Calculated properties

According to r²SCAN, Tb2HfS5 (Pnma) has an elastic tensor component C11 of 135 GPa, an elastic tensor component C12 of 71.0 GPa, an elastic tensor component C13 of 55.2 GPa, an elastic tensor component C22 of 178 GPa, an elastic tensor component C23 of 62.8 GPa and an elastic tensor component C33 of 154 GPa.
At the r2SCAN+U level, Ta₂VO₆ (C2/m, no. 12) shows an elastic tensor component C11 of 202 GPa, an elastic tensor component C12 of 82.3 GPa, an elastic tensor component C13 of 88.9 GPa, an elastic tensor component C22 of 304 GPa, an elastic tensor component C23 of 53.2 GPa and an elastic tensor component C33 of 171 GPa.
According to r2SCAN+U, Ca₆Co₃ScO₁₂ (C2, no. 5) has an elastic tensor component C46 of -0.2 GPa.
According to r²SCAN, TaV₂Fe₃ (P4/mmm, no. 123) has an elastic tensor component C11 of 248 GPa, an elastic tensor component C12 of 82.8 GPa, an elastic tensor component C13 of 81.4 GPa, an elastic tensor component C33 of 265 GPa, an elastic tensor component C44 of 88.8 GPa and an elastic tensor component C66 of 79.4 GPa.
According to r²SCAN, Cu₂InAlSe₃S (P1, no. 1) has an elastic tensor component C24 of 0.6 GPa, an elastic tensor component C25 of 0.0 GPa, an elastic tensor component C26 of 0.9 GPa, an elastic tensor component C34 of 0.6 GPa, an elastic tensor component C35 of -0.5 GPa and an elastic tensor component C36 of 0.0 GPa.
At the r²SCAN level, La₇Rh₄Ir (Cm, no. 8) shows an elastic tensor component C11 of 92.0 GPa, an elastic tensor component C12 of 51.6 GPa, an elastic tensor component C13 of 41.2 GPa, an elastic tensor component C22 of 93.4 GPa, an elastic tensor component C23 of 39.0 GPa and an elastic tensor component C33 of 86.1 GPa.
According to r2SCAN+rVV10, Rb₂PuCl₅ (Pnma, no. 62) has an elastic tensor component C44 of 19.0 GPa, an elastic tensor component C55 of 8.4 GPa and an elastic tensor component C66 of 14.8 GPa.
At the r2SCAN+rVV10 level, Cu2O(SeO3)2 (Pba2) shows an elastic tensor component C44 of 22.1 GPa, an elastic tensor component C55 of 9.7 GPa and an elastic tensor component C66 of 68.4 GPa.